First-principles data

Crystal & Symmetry & Theory & Remark & Mixing energy relative to W₃MoTe₈ and W₃MoSe₈ in the Pm structure [meV/atom] \\
\hline
ordered W₀.₇₅Mo₀.₂₅Te₁.₇₅Se₀.₂₅ & No. 6 & optB86b-vdW & doubtful: it includes the strain energy of another functional's geometry & 15.43 \\
ordered W₀.₇₅Mo₀.₂₅Te₀.₂₅Se₁.₇₅ & No. 6 & optB86b-vdW & doubtful: it includes the strain energy of another functional's geometry & -3.705 \\